First-principles data

Crystal; Symmetry; Case; Method; Formation energy [eV per atom]; measured
monoclinic Cu₃ZnTi₂₄Se₄₈I; Pm, No. 6; -; r²SCAN+rVV10; -1.21; -
monoclinic GaAlC₂H₆Te₂; P2, No. 3; -; r2SCAN; -0.30; -
triclinic Cs₁₁La₁₃N₂Se₃S₂₀; P1, No. 1; -; r2SCAN; -2.10; -
triclinic Ba₂₄In₁₅SbP₃₂; P1, No. 1; -; HSEsol; -0.93; -
AgAsS2; R-3; -; r²SCAN+rVV10; -0.18; -
orthorhombic ZrSi; Cmcm, No. 63; treated as non-magnetic; r2SCAN; -0.89; ZrSi (phase not stated): formation enthalpy -154.81 kJ/mol (298 K)
rhombohedral CuZn₆Be₈InS₁₆; R3m, No. 160; -; r2SCAN; -0.98; -
triclinic Hf₆Ge₁₁; P1, No. 1; -; r2SCAN; -0.48; -